clean m-HfO₂(001), surface Hf atom (bonded to 5 O, and to N of the adsorbate; 0.8 Å below the adsorbate-free surface's top heavy atom) beside reacted SiH(NMe2)3 (split into C4H13N2Si (on Hf and O) and C2H6N (on Hf)), surface coverage 0.95 nm⁻² / r2SCAN on r2SCAN+rVV10 geometries (remark: the surface is metastable, as it has a lower form; other products may be lower) / ground-state Bader charge of Hf 2.60 e / Bader charge on core-ionised Hf, counting the hole's positive charge 2.70 e
AlIr (#221), Hf diffusing by the vacancy mechanism, replacing aluminum, with an aluminum-site vacancy as its partner / r2SCAN / Bader charge on Hf in the most stable configuration 1.82 e / Hf magnetic moment in the lowest-energy configuration 0 μ_B / relaxation volume in the lowest-energy state 1.6 Å³ / nearest hafnium-iridium separation in the lowest-energy state 2.64 Å / nearest hafnium-aluminum separation in the lowest-energy state 3.01 Å
single Hf atom on free-standing monolayer 1H-MoSe₂ with one Se of the top layer substituted by O, in its adsorbed configuration, reached from the upper face / r2SCAN+rVV10 / Bader charge on the Hf atom 1.63 e / Hirshfeld magnetic moment of Hf 0.42 μ_B / net spin magnetization 2 μ_B / nearest-neighbour Hf–O distance 1.88 Å / nearest-neighbour Hf–Se distance 2.62 Å / nearest-neighbour Hf–Mo distance 2.63 Å
MoN (#62), Hf diffusing by the vacancy mechanism, replacing molybdenum, paired with a molybdenum vacancy, with b < c < a / r2SCAN (remark: a structure wasn't relaxed in its final electronic state) / Bader charge on Hf in the most stable configuration 2.22 e / Hf magnetic moment in the lowest-energy configuration 0 μ_B / relaxation volume in the lowest-energy state -1.5 Å³ / nearest hafnium-nitrogen separation in the lowest-energy state 2.14 Å
quartz (SiO₂) (#154), complex formed by a Hf-on-Si substitution and Cu in an interstitial position, charge +1, atom: Hf with 4 O at 1.90 to 1.98 Å, part of the defect / r2SCAN / ground-state Bader charge of Hf 2.58 e
Nb (#229), Hf diffusing by the vacancy mechanism, replacing niobium, with a niobium-site vacancy as its partner / r2SCAN / q_Bader(Hf) at the transition state 0.80 e / magnetic moment of Hf at the transition state 0 μ_B / transition-state relaxation volume -4.3 Å³ / closest Hf-Nb contact in the saddle-point configuration 2.89 Å
ordered Hf₀.₅Zr₀.₅O₂ (#7), complex formed by a F-on-O substitution and a Ta-on-Hf substitution, polar orthorhombic phase, Hf and Zr in alternate (001) planes, charge -2, on the O site with 2 Hf at 2.13 to 2.25 Å and 2 Zr at 2.13 to 2.26 Å, atom: Hf with 6 O at 2.05 to 2.21 Å and 1 F at 2.18 Å, 2.2 Å from the defect / r2SCAN / ground-state Bader charge of Hf 2.66 e / shift in the QTAIM atomic charge of Hf from its value in the defect-free crystal 0.00 e
single interstitial Hf atom in a-Si₃N₄, charge state +2, averaged over the lowest-energy site in each cell / r2SCAN (remark: a learned potential made the glass; the guest binds to a flaw of the glass in some cells) / Bader charge on the Hf atom 2.18 e / net spin magnetization 0.0 μ_B